- Cu2MnIn (Fm-3m): r2SCAN density 8.39 g/cm³, energy above competing phases 25 meV/atom, cohesive energy 3.41 eV/atom, states at Fermi level 0.34 per eV per atom [experiment: density = 8.24 g/cm³ (Heusler)]
- rhombohedral LaFeO3 (#167): r²SCAN+U density 6.63 g/cm³, energy above competing phases 6 meV/atom [experiment: LaFeO3 (orthorhombic perovskite, Pbnm setting, Pnma): density = 6.656 g/cm³ (X-ray density)]
- rhombohedral Ti6GeN (#166): r2SCAN density 5.10 g/cm³, energy above competing phases 84 meV/atom, cohesive energy 5.31 eV/atom, states at Fermi level 0.44 per eV per atom
- Y4Co3Cu (Pmm2): r2SCAN density 5.87 g/cm³, energy above competing phases 54 meV/atom, cohesive energy 4.41 eV/atom, states at Fermi level 0.56 per eV per atom
- Heusler Co2MnSn: r2SCAN density 9.19 g/cm³, cohesive energy 4.12 eV/atom, states at Fermi level 0.38 per eV per atom
- monoclinic GeSeS (#14): r2SCAN density 3.70 g/cm³, energy above competing phases 8 meV/atom, cohesive energy 3.47 eV/atom [experiment: GeSeS (β): density = 3.6 g/cm³ (phase obtained by shock compression)]
- monoclinic SrPr2Si2S8 (#9): r2SCAN density 3.54 g/cm³, energy above competing phases -18 meV/atom
- monoclinic Sc2(SeO3)2(SeO4) (#14): r²SCAN+rVV10 density 3.74 g/cm³, energy above competing phases -19 meV/atom, cohesive energy 4.89 eV/atom